Computed values

compound; system; theory; remark; result
single indium adatom on the silicon (100)-(2×1) surface with one hydrogen atom bonded to every dimer atom; -; transition-state theory on HSE06//r2SCAN+rVV10 with r2SCAN+rVV10's prefactor; "the same calculation in r2SCAN+rVV10 missed its lab check on barriers; may depend on the cell and k-mesh"; "k_hop,2 per path, second-easiest direction (T = 25 °C) 2e+07 s⁻¹; k_hop,2 per path, second-easiest direction (T = 100 °C) 1.6e+08 s⁻¹; k_hop,2 per path, second-easiest direction (T = 250 °C) 1.8e+09 s⁻¹; k_hop,2 per path, second-easiest direction (T = 400 °C) 6.7e+09 s⁻¹"
the transition state of the gas-phase addition Mo((CH3)3CN)2Cl2 + Si2H6 → Mo(SiH3NC(CH3)3)((CH3)3CN)(SiH3)Cl2; singlet path; ωB97X-D3(BJ); -; "imaginary frequency magnitude 280 cm^-1; Mo···Si separation in the additional bonding contact between the reactants 2.81 Å; Mo-Si Mayer bond order (extra bond between the reactants) 0.24; total Hirshfeld charge of the reactant 1 fragment 0.09 e"
neutral Al–N bond hydrolysis in AlCl2(H2O)–NH2 (AlN cluster model) in water; neat H₂O, hydrolytic route, 3 added explicit H₂O; LC-ωPBE-D3(BJ)/SMD//B3LYP-D4; "this method missed its lab check; the metal has fewer neighbors than in many solids, so may react far more easily than its film; the metal may hold too few waters; ωB97M-V's barriers on metals are below measured ones"; "Gibbs free energy barrier at 25 °C (largest rise from the reactants or any preceding minimum) 35.5 kJ mol⁻¹; log10(k_Eyring/s⁻¹) per bond at 25 °C in pure water 6.6"
amorphous 3:2:1 indium-gallium-zinc oxide; "O atom (bonded to 3 In and 1 Zn; 3.96 Å from the defect) at interstitial H (charge +1; as a hydroxyl; nearest metals Ga at 2.3 Å, Zn at 2.5 Å, Ga at 2.7 Å, In at 2.7 Å and Ga at 3.0 Å)"; r2SCAN; "such values missed their lab check; a learned potential made the glass"; "¹⁷O quadrupole coupling C_Q (eQV_zz/h) -2.40 MHz; η_Q 0.85"
Hf0.25Zr0.75O2:Ti (Pca2₁, Ti on 6.25% of cation sites); fully relaxed, single Zr23Hf7Ti2O64 SQS; PBEsol; not checked against measurements; average high-frequency dielectric constant ε_∞ 5.56
free-standing ZrO2 slab (parent phase: monoclinic P21/c, orientation: (-111), cation layers: 6); bare, doped with 1 N for O and 1 F for O per 44 Å² cell, dopants in the second cation layer; r2SCAN+rVV10; not checked against measurements; "average cation coordination of F 3; mean F bond distance 2.200 Å; average Bader charge on the fluorine atoms -0.80 e; average cation coordination of N 4; mean N bond distance 2.150 Å; average Bader charge on the nitrogen atoms -1.68 e"
gas-phase ligand exchange between SiH(CH3)2(N(CH3)2) and Al(CH3)3 to give Si(CH3)3(N(CH3)2) and AlH(CH3)2; -; PW6B95-D3(BJ)//ωB97X-D3(BJ); not checked against measurements; singlet TS enthalpy relative to isolated reactants (T = 298 K) 55.5 kJ mol⁻¹
α-AlF3(01-12) at its sixfold-coordinated site; reaction Al* + F* + H2O(g) → Al(OH)* + HF(g) at a top Al atom (originally bonded to 6 F), 1.92 nm^2 surface supercell; rev-vdW-DF2//r2SCAN+rVV10; not checked against measurements; reaction energy for uptake of the ligand 0.04 eV
MFM capacitor at 0 V (ferroelectric: tetragonal P4mm PbTiO3 (001), both electrodes: Ir (001)); N = 16 cation planes, terminations TiO2 (bottom) and PbO (top), Ir electrodes, fcc, in-plane lattice set by the film, sharp interfaces, single domain; r2SCAN+rVV10; "not checked against measurements; carriers spilled into the film in r2SCAN+rVV10, so barriers and fields reflect a pinned band edge, not the interface"; "ΔΦ_Bn (mean of top and bottom interfaces, up minus down polarization) 0.75 eV; first-order offset voltage applied to the top electrode to make P_up and P_down equally stable 0.67 V"
diamond(111), with one H on each top C atom, after adsorbing 1.1 HCl per nm²; removal of one surface atom as CCl(g), 0.88 nm^2 surface supercell; r2SCAN+rVV10; "not checked against measurements; a rebuilt layer, which a real surface needn't reach; an upper bound"; energy of removal at the most favourable site found, using surface ligands where any are needed 10.09 eV
hydroxylated β-Ga2O3(010), with 5.8 terminal OH and 5.8 bridging OH per nm²; "reaction O-H* + O-Ga(OH)2* → (O)2Ga(OH)* + H2O (condensation; following O-H* + GaMe3 → O-GaMe2* + CH4 and then O-GaMe2* + H2O → O-GaMe(OH)* + CH4 and then O-GaMe(OH)* + H2O → O-Ga(OH)2* + CH4; the grafted Ga is bonded to one O and one OH of the surface), 1.37 nm² cell"; rev-vdW-DF2//r2SCAN+rVV10; "not checked against measurements; may be largely strain"; "energy change of reaction, final state = separated products 1.59 eV; E_rxn, adsorbed final state, no desorption 0.43 eV; desorption energy of the volatile product 1.16 eV"
AlH2Br on aluminum-terminated D0₂₃-structured ZrAl3(110); -; detailed balance with unit sticking on r2SCAN+rVV10//rev-vdW-DF2; the same calculation in rev-vdW-DF2 missed its lab check on binding energies; "log10 k_des (s⁻¹) at 200 °C -8.2; log10 k_des (s⁻¹) at 300 °C -3.8; log10 k_des (s⁻¹) at 400 °C -0.7"
third transition state in the aqueous cleavage of the In-O bond of In(OH)2(H2O)-OGa(OH)2(H2O) (a cluster model of an oxide of In, Ga, Zn or Sn, such as IGZO or ITO) by H2O2 (keeping its O-O bond); "3 further explicit waters, etchant at 1 mol/L, a path on which the metal first binds the new group; at this point: In-O breaks"; ωB97M-V/SMD//B3LYP-D4; -; WBI(In–O_leaving) 0.10
clean Ru(0001); "band of the rock of CH3 bonded to C (mixed with the O-C stretch of CH bonded to two C and O; the 2nd highest in wavenumber of 4 such; one mode per cell) at the reacting site after the step AlMe2(OiPr) → AlMe(OiPr)* + Me*, supercell cross-section 1.0 nm²"; rev-vdW-DF2; "not checked against measurements; the product may have lower forms"; I_IR per cell (E ⊥ surface) 8.6 km/mol
otherwise H-covered 3C-SiC(001)-2×1; "reaction BH2* → BH* + H* (decomposition of an adsorbed fragment; the group's H moves to a surface Si atom that is bonded to its site) at the two atoms of one dimer (Si-BH2 and bare Si), 1.52 nm² cell"; rev-vdW-DF2//r2SCAN+rVV10; "not checked against measurements; other bonds change too; the surface rearranged as it relaxed"; energy change of the reaction -0.17 eV
amorphous Ta2O5 with 4.7 OH groups/nm²; "surface O atom (bonded to 2 Ta, and to Zr of the adsorbate; 2.6 Å below the adsorbate-free surface's top heavy atom) beside the adsorbed product of the step O-Zr(NMe2)3* + H2O → O-Zr(NMe2)2(OH)* + HNMe2 (earlier: Zr(NMe2)4 binds at O-H and loses NMe2 as HNMe2), 0.79 nm⁻² coverage"; r2SCAN+rVV10; "one small patch, and a learned potential made the glass; the surface is metastable, as it has a lower form; one NMe2 had taken a further hydrogen beforehand, which the equation doesn't show; the product may have lower forms"; "min. O-Ta bond distance 1.83 Å; largest bonded O–Ta distance 2.24 Å; surface–adsorbate O–Zr bond length 2.36 Å"
the reaction Ti(N(CH3)2)2Cl2* → Ti(CH3NCH2)(N(CH3)2)Cl2* + H* on Al-terminated Al3Ti(110) precovered with 17.1 Al per nm²; 1.4 nm² cell; r2SCAN+rVV10//rev-vdW-DF2; "the same calculation in rev-vdW-DF2 missed its lab check on clean surfaces' barriers; it binds differently on the clean surface"; difference in gas-referenced transition-state energy between the covered and clean surfaces (covered − clean) 1.01 eV
adsorbed iron cluster of 3 atoms on clean InP(110); putative global minimum, including any reaction with the surface; PBEsol; "the same calculation in r2SCAN+rVV10 missed its lab check; an atom lies within the surface; it reacts with the surface, and a lower structure may well be missing"; "cluster binding energy per atom vs. separated adatoms on the surface (positive = bound) 0.54 eV; formation energy per metal atom (reference: bulk metal) 0.82 eV; E_bind per atom, free-atom reference (positive = stable) 4.83 eV"
an O vacancy near the interface of amorphous Al2O3 on amorphous SiO2; 2.6 Å into the amorphous Al2O3 from interface 1; HISS; "one site in one model; a metastable level in HSE06; includes a wider rearrangement of the stack; the same calculation in HSE06 missed its lab check"; ε(-1/-2) − E_VBM, a-Al2O3 5.38 eV
Ba-Mo co-doped Pbcn HfO2 (3.12 cat.% Ba, 3.12 cat.% Mo); fully relaxed, single Hf30BaMoO64 SQS; HSE06 on r2SCAN+rVV10 geometries; not checked against measurements; E − E_Pca2_1 -31.3 meV per formula unit
OH⁻-induced splitting of the Mo–N bond in the oxidized molybdenum nitride surface model MoO2(OH)-NHMoO2OH under aqueous conditions; 3 more waters included explicitly, 1 mol dm⁻³ etchant, proceeds by hydrolysis; ωB97M-V/SMD//B3LYP-D4; "this method missed its lab check; the change with temperature is unreliable; the metal has fewer neighbors than in many solids, so may react far more easily than its film; the metal may hold too few waters; ωB97M-V's barriers on metals are below measured ones; forms with a further bridge, which can be much lower, were left out"; "Gibbs free energy barrier at 80 °C (largest rise from the reactants or any preceding minimum) 2.4 kJ mol⁻¹; base-10 logarithm of the per-bond Eyring rate in s⁻¹ at 80 °C and an etchant concentration of 1 mol L⁻¹ 12.5"
adsorbed niobium cluster of 6 atoms on clean TaC(100); unreacted with the surface; r2SCAN+rVV10; "this method missed its lab check; the program warned about an electronic state"; energy of the non-flat (heaped or upright) geometry referenced to the flat-lying geometry 1.13 eV
interstitial H near the interface of HfO2 on In-terminated InAs(001); 1.3 Å into the InAs from interface 1, the upper cation-terminated (001) face of InAs against HfO2, bonded to 1 O at charge +1, bonded to 1 O at charge -1; HSE06; "one site in one model; one charge is only metastable; the H stays a proton, with its electrons on the stack's own atoms; its depth differs with its charge; this method missed its lab check"; "ε(0/-1) − E_VBM, a-HfO2 1.88 eV; trap level (0/-1) below E_C of a-HfO2 3.68 eV"
the reaction SiH2F* → SiH2* + F* on Co/Si-terminated CoSi2(110); -; harmonic transition-state theory on rev-vdW-DF2; this method missed its lab check on barriers; "decadic logarithm of the forward rate coefficient in s⁻¹ at 200 °C 4.7; decadic logarithm of the forward rate coefficient in s⁻¹ at 300 °C 6.1; decadic logarithm of the forward rate coefficient in s⁻¹ at 400 °C 7.1; lg(k_rev/s⁻¹) at 300 °C, site-normalised, unit coverages 7.7"
ZB gallium monoarsenide; defect pair of magnesium at the gallium position and an arsenic vacancy, defect charge +1, electron spin 1/2, point symmetry close to C_3v; r2SCAN on HSE06 geometries; "this charge is never the stable one; not fully relaxed"; "total net spin on arsenic atoms 0.23 electrons; total net spin on gallium atoms 0.65 electrons; total net spin on magnesium atoms 0.13 electrons"
bare monoclinic HfO2(-111); C atom (bonded to 2 F and C, and to Hf of the surface) of intact adsorbed hexafluorobutadiene, coverage 0.76 per nm²; HSE06 ΔSCF on r2SCAN+rVV10 geometries; "not checked against measurements; at best metastable, as a reacted form is lower"; C 1s binding energy shift relative to C bonded to 2 F and C in gas-phase C4F6 -2.84 eV
the reaction Al(dmap)(CH3)* → Al(CH3)* + dmap* on Al/Cu-terminated η2-CuAl(001) (axes b < c < a); dmap: 1-dimethylamino-2-propoxide; harmonic transition-state theory on RPBE//rev-vdW-DF2; DFT didn't follow the whole path; "decadic logarithm of the forward rate coefficient in s⁻¹ at 200 °C 4.2; decadic logarithm of the forward rate coefficient in s⁻¹ at 300 °C 5.8; decadic logarithm of the forward rate coefficient in s⁻¹ at 400 °C 6.9; lg(k_rev/s⁻¹) at 300 °C, site-normalised, unit coverages 7.3"
SiH3SiH2SiH2 adsorbed on Si-terminated NiSi2(111) precovered with 5.2 CH2CHCH2 per nm²; 1.15 nm² cell; r2SCAN+rVV10//rev-vdW-DF2; "the same calculation in rev-vdW-DF2 missed its lab check on clean surfaces; the surface itself rearranges; the layer has a lower arrangement that the search missed; the search may have missed a lower arrangement of the layer"; formation energy ΔE_f with respect to gaseous SiH4 and H2 0.00 eV
polar orthorhombic (Pca21) HfO2 with Nd on 6.25% of the cation sites and compensating vacancies on 1.56% of the O sites; (001) layer under equibiaxial strain of 0%, one Hf30Nd2O63 special quasi-random cell, domain-wall-free switching through Pbcm with oxygen displaced across the cation layers; PBEsol; "the same calculation in r2SCAN+rVV10 missed its lab check; real films switch at far lower fields"; "forward-switching intrinsic E_c, from the steepest gradient of the energy–polarization path 18.1 MV/cm; backward-switching intrinsic E_c, from the steepest gradient of the energy–polarization path 18.2 MV/cm"
near-interface V_Ga at SiO2/GaN(1-100); depth in GaN = 0.6 Å relative to interface 2, first-shell neighbours 3×N, 1×O; TASK; "one site in one model; includes a wider rearrangement of the stack; the carrier is trapped on other atoms nearby; not converged with the cell's size; the same calculation in HSE06 missed its lab check"; "E_t − E_v (+3/+1), GaN 0.37 eV; E_t − E_v (+1/0), GaN 2.58 eV"
A-lanthanum sesquioxide; defect pair of germanium at the lanthanum position and germanium at the lanthanum position, charge +1, spin 1/2, about C1 symmetry, nucleus: Ge with 4 O at 1.75 to 1.79 Å, part of the defect, 3.76 Å from the atom with the most spin; HSE06; this charge is never the stable one; "nuclear quadrupole coupling constant C_Q of ⁷³Ge -21.2 MHz; quadrupolar asymmetry parameter η_Q 0.76; N↑ − N↓ in the atom's Voronoi cell 0.001 electrons; local p-channel spin population (PAW-sphere projection) 0.001 electrons"
reaction of [Ba(H2O)9]²⁺ with NO3⁻ in water to give [Ba(NO3)(H2O)8]⁺ and H2O; ligand, in any protonation state: nitrate; ωB97M-V/SMD//B3LYP-D4 with 12 explicit outer waters; "this method missed its lab check; the method's mean absolute error on like measurements is 2.5 log units"; "log10 of the complex formation constant at 25 °C 2.5; standard reaction Gibbs energy at 25 °C -14.0 kJ mol⁻¹"